DFT results

According to PBEsol ΔSCF on r²SCAN+rVV10 geometries, a surface Hf atom (bonded to 4 F and 4 O; 2.2 Å below the adsorbate-free surface's top heavy atom) beside intact adsorbed ZnEt2 on fluorinated monoclinic HfO2(-111), with 18.3 F per nm² (coverage 0.76 per nm²) (remark: its lab check passed, but had no case like this; the surface is metastable, as it has a lower form; a bond of the surface opens; less sure, as electrons probably drifted into a level that the hole pulls down; less sure for a transition metal in a compound) has a Hf 4f7/2 core-level shift with respect to the substrate line of 0.92 eV.